Computed values

compound & symmetry & case & theory & remark & electron affinity χ [eV] & measured \\
\hline
GaSb & - & film, in (110) orientation,, ~11 Å thick, outermost Sb replaced by As & PBEsol & - & 4.34 & - \\
InGaAsSb & R3m & (11-20) surface, 4.3 Å film & PBE & - & 3.46 & - \\
O$_2$Zr & - & film, in (001) orientation,, ~8 Å thick, outermost Zr replaced by Hf & PBE & - & 2.28 & - \\
BiSb$_3$Se$_3$Te$_3$ & Cm & two-dimensional (2D) nanosheet, 1 monolayer & LDA & doubtful & 4.36 & - \\
Bi$_3$SbTe$_6$ & - & neutral Sb-on-Bi antisite (site 1 of 3) in a sheet, 20-atom supercell & HSE06 & doubtful & 4.45 & - \\
(0 1 0) HfO$_4$Zr surface & Pc & 5.2 Å thick film & PBE & doubtful: the cells may differ in a second way, such as a distortion that only some of them made, so their differences needn't come from the stated change & 3.49 & - \\
(1 0 0) R-Nb$_2$O$_5$ surface & C2/m & 6.5 Å thick film & HSE06@PBE & - & 3.09 & Nb2O5 (phase not stated): electron affinity = 4.33 eV \\
Mg2ZnSi3N6 & Cm & (010) surface, 4.6 Å film & PBE & - & 3.91 & - \\
PtSe$_4$Sn & P2/m & two-dimensional (2D) nanosheet, 1 monolayer & PBE+D3(BJ) & - & 4.64 & - \\
orthorhombic ZnGeN2 & Pna21 & (100) surface, 8.3 Å film & revPBE & - & 4.31 & - \\
alpha-NaS & P-62m & (10-10) surface, 4.4 Å film & PBE0@PBE & - & 1.44 & - \\
(1 1 0) 3C-CSi surface & - & 13.9 Å slab, dangling bonds saturated with H & PBEsol & - & 3.52 & - \\